First-principles data

Sn3VSe8 (P-3m1) / rev-vdW-DF2 / DOS within ~0.4 eV of EF: 0.341 states/eV per atom / spin polarization ratio near the Fermi energy: 60.54 % / largest atomic spin magnetic moment: 1.466 Bohr magnetons
IrTiSi (Pnma) / MS1 / DOS within ~0.4 eV of EF: 0.606 states/eV per atom
AlCuAu2Te4 (Aem2) / LAK / DOS within ~0.4 eV of EF: 0.515 states/eV per atom
W2Rh2CoAl5 (P1), P1 order / r2SCAN+rVV10 / DOS within ~0.4 eV of EF: 0.414 states/eV per atom
WTiS2Se2 (P-3m1), +1% biaxial strain in (0001), no Poisson relaxation / HSE06+D3(BJ) / DOS within ~0.4 eV of EF: 0.159 states/eV per atom / strain-induced change in total energy: 2.959 meV atom⁻¹ / ⟨σ∥⟩ (tension positive): 2.513 GPa
AlNi2Cr (Pm-3m) / r2SCAN meta-GGA (remark: not the ground state) / DOS within ~0.4 eV of EF: 0.750 states/eV per atom / spin polarization ratio near the Fermi energy: 13.53 % / largest atomic spin magnetic moment: 3.038 Bohr magnetons
MoVB3 (Amm2), ordered Amm2 structure with 56% unlike-atom pairs / HSE12s / DOS within ~0.4 eV of EF: 0.294 states/eV per atom
Ga2NiCo (P4/mmm), ordered P4/mmm structure with 33% unlike-atom pairs / DFT (PBEsol) / DOS within ~0.4 eV of EF: 0.520 states/eV per atom / configurational energy relative to the ordered P4/mmm structure containing 11% unlike pairs: 5.598 meV atom⁻¹